First-principles data

## antifluorite dirhodium phosphide
DFT (r2SCAN) results
mean density of states in a window of roughly ±0.2 eV centred on EF: 0.299 states/eV per atom
average Fermi velocity: 9.125 10⁵ m/s
directionally averaged bare plasma frequency: 6.824 eV
(ρλ)_avg over directions: 9.689 10⁻¹⁶ Ω m²

## trigonal HfNb₂CN₂ (space group P-3m1)
DFT (PBE) results
mean density of states in a window of roughly ±0.2 eV centred on EF: 0.380 states/eV per atom

## cubic Zn₃NSb (space group Pm-3m)
RPBE results
mean density of states in a window of roughly ±0.2 eV centred on EF: 0.208 states/eV per atom

## tetragonal Ti₂CuGa (space group P4/mmm), same cell size and shape as Ti₂CuAl
DFT (PBEsol) results
mean density of states in a window of roughly ±0.2 eV centred on EF: 0.913 states/eV per atom
directionally averaged bare plasma frequency: 4.104 eV
ωp (basal plane): 4.403 eV
ħω_p,c: 3.429 eV
(ρλ)_avg over directions: 10.37 10⁻¹⁶ Ω m²
basal-plane ρλ: 8.597 10⁻¹⁶ Ω m²

## tetragonal Pt₂CuAl (space group P4/mmm)
optB88-vdW results
mean density of states in a window of roughly ±0.2 eV centred on EF: 0.186 states/eV per atom
average Fermi velocity: 6.256 10⁵ m/s

## trigonal Ti₂PtAl (space group P3m1)
DFT (PBEsol) results
mean density of states in a window of roughly ±0.2 eV centred on EF: 0.754 states/eV per atom
average Fermi velocity: 2.520 10⁵ m/s
shear modulus (VRH average): 62.95 GPa
Young's modulus E in the Hill approximation: 165.5 GPa
elastic stiffness c11: 210.1 GPa
elastic stiffness c12: 117.5 GPa

## trigonal ZrTa₂C₃ (space group P-3m1)
DFT (PBEsol) results
mean density of states in a window of roughly ±0.2 eV centred on EF: 0.291 states/eV per atom
directionally averaged bare plasma frequency: 6.300 eV
ωp (basal plane): 6.266 eV
ħω_p,c: 6.368 eV
(ρλ)_avg over directions: 9.963 10⁻¹⁶ Ω m²
basal-plane ρλ: 10.06 10⁻¹⁶ Ω m²

## trigonal TaNbN (space group P3m1)
RPBE results
mean density of states in a window of roughly ±0.2 eV centred on EF: 0.421 states/eV per atom
average Fermi velocity: 5.961 10⁵ m/s

## rock-salt TiN (space group Fm-3m), at 3 GPa
PW91 results
mean density of states in a window of roughly ±0.2 eV centred on EF: 0.425 states/eV per atom
average Fermi velocity: 6.978 10⁵ m/s
directionally averaged bare plasma frequency: 7.690 eV
(ρλ)_avg over directions: 6.020 10⁻¹⁶ Ω m²
measured: TiN (Fm-3m) at ambient pressure: plasma energy 7 eV

## rhombohedral InVNAs (space group R3m)
DFT-LDA results
remark: doubtful
mean density of states in a window of roughly ±0.2 eV centred on EF: 0.894 states/eV per atom
average Fermi velocity: 3.291 10⁵ m/s

## rhombohedral antimony
DFT (PBE) results
remark: doubtful
mean density of states in a window of roughly ±0.2 eV centred on EF: 0.064 states/eV per atom

## hexagonal ZrWC₂ (space group P-6m2)
DFT (PBEsol) results
mean density of states in a window of roughly ±0.2 eV centred on EF: 0.172 states/eV per atom
average Fermi velocity: 4.915 10⁵ m/s
shear modulus (VRH average): 162.8 GPa
Young's modulus E in the Hill approximation: 415.3 GPa
elastic stiffness c11: 555.3 GPa
elastic stiffness c12: 192.7 GPa